Simulation summary

- BaSrCeBiO6 in P-1: BSE on r2SCAN linear dichroism of the O K edge 4.46 Mb, depth of the O K edge's first peak under the conduction band by the Bethe-Salpeter equation 1.4 eV